{"formula": "tetragonal AgCu9(101)", "sg": "#123", "case": "5.1-Å-thick slab", "xc": "hybrid DFT (HSE06)", "work function φ [eV]": 4.3}